First-principles data

Compound, Space group, System, Functional, Remark, Result
"amorphous SiO2 with 4.1 OH per nm², carrying the product of O-H* + MoCp2H2 → O-MoH(C5H5)2* + H2", -, "reaction MoH(C5H5)2* + H2 → MoH2(C5H5)* + CpH, 1.45 nm² cell", ωB97M-V//r2SCAN+rVV10, "not checked against measurements; from a constrained structure, not a true saddle; one patch of a glass that a learned potential made; the precursor's own reaction is doubtful; the slab has a lower form", activation barrier (from the adsorbed state) 2.28 eV; transition-state energy (relative to the separated reactants) 2.14 eV
underdense amorphous InGaZnO₄ of density 5.24 g/cm³, -, "O atom (bonded to 2 In and 2 Zn; 3.83 Å from the defect) at an O vacancy (charge +2; the missing O was bonded to 2 In and 2 Zn; nearest metals In at 2.0 Å, Zn at 2.2 Å, Zn at 2.3 Å, Ga at 3.4 Å and Ga at 3.8 Å)", HSE06 on r2SCAN geometries, "such values missed their lab check; a learned potential made the glass; includes a lasting rearrangement of the glass; the sign means little, as η is near 1", quadrupole coupling C_Q of ¹⁷O -2.14 MHz
clean RuAl(110), -, "surface Ru atom (bonded to 6 Al and 4 Ru, and to S of the adsorbate; 0.1 Å above the adsorbate-free surface's top heavy atom; one of 2 alike) beside intact adsorbed MeSH, coverage 1.00 per nm²", r2SCAN+rVV10, "at best metastable, as a reacted form is lower", shortest bond length Ru-Al 2.58 Å; longest bond length Ru-Al 2.71 Å; shortest bond length Ru-Ru 2.93 Å; longest bond length Ru-Ru 3.08 Å; bond length Ru-S (to the adsorbate) 2.30 Å
dipolar dissociation (DD) channel e⁻ + ZrF(OH)₃ → [OH]⁻ + [ZrF(OH)₂]⁺ + e⁻ (gas phase), -, -, B2GP-PLYP-D3(BJ)//ωB97X-D3(BJ), not checked against measurements, thermochemical threshold energy at 0 K 10.55 eV
adsorbed TiF₄ on the clean (001) surface of C54-TiSi₂, -, "coverage 0.64 per nm², intact", rev-vdW-DF2, "the thin slab distorts; the surface is metastable, as it has a lower form", shortest bond from adsorbate F to surface Ti 1.96 Å
180° ferroelectric domain wall lying in the (11-20) plane of wurtzite AlP, -, "the armchair inversion boundary, at +3% biaxial strain across the polar axis", r²SCAN, not checked against measurements, wall energy 188.5 mJ/m²; barrier for the whole wall to move one step 219.3 mJ/m²; change in polarization across the wall 172.9 μC/cm²
"monoclinic HfO₂, space group P21/c, doped with gadolinium (6.25% of cation sites) and containing 1.56% compensating oxygen vacancies", -, "clamped to the polar phase's (001) plane at +3% biaxial strain, in its own lowest orientation, one quasi-random Hf30Gd2O63 cell", LDA, not checked against measurements, "mean static permittivity (at fixed strain) 17.6; static permittivity normal to the film (at fixed strain, with its long axis in the film's plane and its twofold axis in the film's plane) 19.4; mean optical permittivity 4.89; lowest principal static permittivity (at fixed strain) 15.2; middle principal static permittivity (at fixed strain) 18.1; highest principal static permittivity (at fixed strain) 19.4"
one excess H2O in molecular or dissociated (2 OH) form in a-InGaZnO (In/Ga/Zn = 2/1/2), -, "at a site beside a void where it rests at charge 0 as two hydroxyls, with O bonded to In at 2.10 Å, In at 2.12 Å, and O bonded to Zn at 2.06 Å, Zn at 2.16 Å, In at 2.32 Å, Fermi level at the conduction band minimum, against water vapour", HSE06 (relaxed in HSE06), "a learned potential made the glass; not checked against measurements, and a related check on crystals missed; without dispersion; one site in one model; includes a lasting rearrangement of the glass", formation energy (charge 0) -1.16 eV
bare Ru(0001), -, "Mg atom (bonded to 2 C, and to 4 Ru of the surface) of intact adsorbed MgCp2, coverage 0.99 per nm²", RPBE ΔSCF on r2SCAN+rVV10 geometries, "its lab check passed, but had no case like this; partly dissociated, with a bond stretched by over 18%; its calibration, in a metal, may not carry over", "core-level Mg 2p3/2 binding energy (from the Fermi level, calibrated to one measured line) 49.73 eV"
C, "Fd-3m, cubic", "interstitial B atom (Bᵢ), charge +1, no free-carrier scattering, 1e20 defects/cm³", r2SCAN + T-matrix and Boltzmann transport, this method missed its lab check on dopants that give free carriers, "lattice thermal conductivity at 300 K (with only the defect's force-constant change, as if it had no mass) 591 W/(m K)"
reaction MoO₂Br₂(g) + Si₂H₆(g) → MoO₂(SiH₃)Br(g) + SiH₃Br(g), -, -, ωB97M-V//ωB97X-D3(BJ), "not checked against measurements; DFT didn't confirm the whole path; part of the path wasn't followed, so the barrier may be higher", "transition-state enthalpy at 298 K (relative to the separated reactants, singlet path) 116.4 kJ/mol"
"In-Ga-Zn oxide (amorphous, 2:3:1 metal atomic ratio)", -, "In atom (bonded to 6 O at 2.09 to 2.41 Å), defect-free, quenched sample 2", HSE06 on r2SCAN geometries, "such values missed their lab check, which had only other elements; a learned potential made the glass", quadrupole coupling C_Q of ¹¹⁵In -264 MHz
dissociative ionization of gaseous NFBr₂ into NFBr + Br⁺ + 2 e⁻ by electron impact, -, -, B2GP-PLYP-D3(BJ)//ωB97X-D3(BJ), not checked against measurements, thermochemical threshold energy at 0 K 12.76 eV
gaseous ScBr3, -, name: scandium tribromide, binary-encounter-Bethe (BEB) theory on Hartree-Fock orbitals with an ωB97M-V threshold, not checked against measurements; Hartree-Fock's electronic state may differ from DFT's, total electron-impact ionization cross section at 12 eV 0.220 Å²; total electron-impact ionization cross section at 15 eV 2.88 Å²; total electron-impact ionization cross section at 20 eV 6.94 Å²; total electron-impact ionization cross section at 30 eV 11.4 Å²; total electron-impact ionization cross section at 50 eV 14.4 Å²; total electron-impact ionization cross section at 70 eV 14.6 Å²
zinc blende BN, -, Ru-on-B substitution (Ru_B), r2SCAN with HSE06 band edges, less sure for a partly filled d or f shell; a charge may not be stable; an unsure finite-size correction; the host's gap may be too narrow, transition level above valence band (+2/+1) 0.09 eV; transition level below conduction band (+2/+1) 5.70 eV
bare (0001) surface of α-Al₂O₃, -, "C atom (in C2H5; bonded to 2 H and C, and to Al of the surface; one of 2 alike) of reacted AlEt3 (split into C2H5Al (on O) and 2 × C2H5 (on Al)), coverage 0.73 per nm²", r2SCAN+rVV10, other products may be lower, shortest bond length C-H 1.09 Å; longest bond length C-H 1.10 Å; bond length C-C 1.54 Å; bond length C-Al (to the surface) 1.96 Å; height above the adsorbate-free surface's top heavy atom 2.5 Å
LaIrIn₂, "Cmcm, orthorhombic", "r2SCAN structure, axes a < c < b", r²SCAN, -, ballistic conductance per area (across the (001) plane) 0.425 ×10¹⁵ S/m²; ballistic conductance per area (across the (100) plane) 0.382 ×10¹⁵ S/m²; ballistic conductance per area (across the (010) plane) 0.362 ×10¹⁵ S/m²; ballistic conductance per area (across the (110) plane) 0.388 ×10¹⁵ S/m²; ballistic conductance per area (across the (101) plane) 0.401 ×10¹⁵ S/m²; ballistic conductance per area (across the (011) plane) 0.425 ×10¹⁵ S/m²
ZrO₂ (polar orthorhombic Pca2₁) doped with Sc on 6.25% of the cation sublattice and charge-balanced by vacancies on 1.56% of O sites, -, "(111) film at +2% biaxial strain, one quasi-random Zr30Sc2O63 cell, uniform polarization reversal with oxygen crossing the cation planes, through Pbcm", HSE06 on r2SCAN+rVV10 geometries, not checked against measurements, switching barrier 174.5 meV per formula unit
an adatom of W on free-standing monolayer 2H-MoTe2, -, -, HSE06, "the same atoms are lower as another defect; such sites, shapes and spins missed their lab check", "net spin moment (charge +1) 5 μB; distance from the W atom to its nearest neighbour, Te (charge +1) 2.64 Å; height of the W atom above the sheet's outer atomic plane (charge +1) 1.43 Å; Bader charge of the W atom (charge +1) 0.52 e; net spin moment (charge 0) 6 μB; distance from the W atom to its nearest neighbour, Te (charge 0) 2.72 Å"
copper impurity at the CSL Σ3 (112)[1-10] symmetric tilt boundary in face-centred cubic aluminum, -, "substituting for Al 2.9 Å from the boundary plane, one solute atom per 0.78 nm²", r²SCAN, this method missed its lab check, segregation energy from a substitutional site in bulk Al (negative if bound) 0.03 eV
La-doped HfO₂/SiO₂ dielectric stack on the (001) surface of silicon, -, "Si dangling bond (backed by three Si) (charge +1; 1.0 Å into the Si from the Si/SiO2 interface at the channel's upper face; nearest its centre are Si at 0.0 Å, Si at 2.3 Å and Si at 2.3 Å) in a stack", PBEsol on HSE06 geometries, atoms' shifts narrowly missed their lab check; one small model of the interface, initial-state Si 2p binding-energy shift caused by the defect (one atom 0.0 Å from the defect's centre) 1.16 eV; initial-state Si 2p binding-energy shift caused by the defect (mean over 2 atoms 2.3 Å from the defect's centre) 0.42 eV; initial-state Si 2p binding-energy shift caused by the defect (one atom 2.4 Å from the defect's centre) 0.26 eV; initial-state Si 2p binding-energy shift caused by the defect (one atom 3.0 Å from the defect's centre) 0.42 eV; initial-state Si 2p binding-energy shift caused by the defect (one atom 3.2 Å from the defect's centre) 0.26 eV; initial-state O 1s binding-energy shift caused by the defect (one atom 3.3 Å from the defect's centre) 0.20 eV
Al(iPr-amd)(C₂H₅)₂ on the Al/Co-terminated CoAl(110) surface, -, "iPr-amd: N,N'-diisopropylacetamidinate", r2SCAN+rVV10//rev-vdW-DF2, "the same calculation in rev-vdW-DF2 missed its lab check; some starts fell apart, so it may be short-lived; the slab's lower magnetic state isn't used", "adsorption energy (negative if bound) -1.67 eV; formation energy (against Al(s), CH4(g), NH3(g) and H2(g)) 7.73 eV"
the aqueous cleavage of the Hf-N bond of Hf(OH)3-NHHf(OH)3 (a cluster model of the oxidised surface of a nitride of Hf) by HF with H3O⁺, -, "3 further explicit waters, etchant at 1 mol/L, its parts already together, a path on which the metal first binds the new group", r2SCAN-D4/SMD//B3LYP-D4, "this method missed its lab check; includes the metal's uptake of water; the metal may hold too few waters; forms with a further bridge, which can be much lower, were left out", "Gibbs energy of the reactant complex relative to the separated reactants (25 °C) -181.9 kJ/mol; Gibbs energy of the first transition state relative to the separated reactants (Hf-F forms, 25 °C) -151.3 kJ/mol; Gibbs energy of the intermediate relative to the separated reactants (with the bond whole and a new group other than water on the metal, 25 °C) -232.2 kJ/mol; Gibbs energy of the product complex relative to the separated reactants (25 °C) -297.4 kJ/mol"
"In-Ga-Zn oxide (amorphous, 4:2:3 metal atomic ratio)", -, "In atom (bonded to 5 O; 3.95 Å from the defect) at interstitial H (charge -1; as H on metal; nearest metals In at 1.7 Å, In at 2.4 Å, In at 3.1 Å, Zn at 3.3 Å and Zn at 3.6 Å)", r²SCAN, "such values missed their lab check, which had only other elements; a learned potential made the glass; usually not the lowest form at this charge", quadrupole coupling C_Q of ¹¹⁵In 178 MHz; field-gradient asymmetry η 0.81
oxygen vacancy near the GeO₂/Ge(001) interface, -, "2.1 Å into the amorphous GeO2 from interface 1, total charge 0, reaction: Ge-Ge + H2 → Ge-H + H-Ge", r2SCAN+rVV10, one path at one site in one model; may include a change elsewhere in the stack; not checked against measurements, energy of the initial state relative to the neutral site alone and H2 in the gas 0.08 eV; energy of the transition state relative to the neutral site alone and H2 in the gas 2.61 eV; energy of the final state relative to the neutral site alone and H2 in the gas 0.64 eV
breakdown of CCHCHCHCCHCHC already adsorbed on rhodium (111) into CCHCHCHC* and CHCHC*, -, -, harmonic transition-state theory on RPBE//rev-vdW-DF2, -, "log10 of the forward rate constant in s⁻¹ (200 °C) 1.3; log10 of the forward rate constant in s⁻¹ (300 °C) 3.5; log10 of the forward rate constant in s⁻¹ (400 °C) 5.1; log10 of the backward rate constant in s⁻¹ (300 °C, per site at unit coverages) 2.7"
β-Si3N4(0001) with 6.0 OH and 6.0 NH per nm², -, "reaction O-H* + MoO2Cl2 → O-MoO2Cl* + HCl at a full inhibitor layer of (dimethylamino)trimethylsilane (bound by SiMe3(NMe2) + H* → SiC3H9* + C2H7N; 2.0 per nm²), less one molecule per cell,, 1.50 nm² cell, gas at 10 Pa", transition-state theory on r2SCAN+rVV10, not checked against measurements; the slab has a lower form; with estimated vibrations, log10 of the rate constant of desorption of the gaseous product in s⁻¹ (400 °C) 12.7; log10 of the reaction probability per collision (400 °C) -3.6
anatase TiO2 with 2 Sc for Ti and 1 Mo for Ti in 8 formula units, -, "lowest arrangement found, stress-free", HSE06 on r2SCAN+rVV10 geometries, the same calculation in r2SCAN+rVV10 missed its lab check; these methods wrongly put other TiO2 phases below rutile, energy relative to the rutile phase -43.5 meV per formula unit
"RuCp2 adsorbed on TiN(111), with a full layer of NH in the places of the next N", -, "coverage 1.08 per nm², intact", vdW-DF2, not checked against measurements; an idealized termination, adsorption energy (negative if bound) -0.52 eV
Si–Si bond breaking by F⁻ attack on Si(OH)F₂-SiH₃ in water (cluster model for Si), -, "3 further explicit waters, etchant at 1 mol/L, associative path", r2SCAN-D4/SMD//B3LYP-D4, this method missed its lab check, "Gibbs energy barrier at 25 °C (largest rise from the reactants or any minimum reached first) 67.6 kJ/mol; log10 of the Eyring rate per bond in s⁻¹ (25 °C, 1 mol/L of etchant) 0.9"
gaseous Nb(SH)5⁺, -, "doublet, rearranged, cation of: pentakis(sulfanyl)niobium", ωB97X-D3(BJ), -, shortest Nb-S distance 2.302 Å
polar orthorhombic (space group No. 29) Hf₀.₅Zr₀.₅O₂ co-substituted with Y (3.12% of cation sites) and Gd (3.12% of cation sites) plus compensating O-site vacancies (1.56% of O sites), -, "stress-free, one quasi-random Hf15Zr15YGdO63 cell", HSE06, not checked against measurements; 4f levels left out, computed band gap (counting any defect levels) 4.94 eV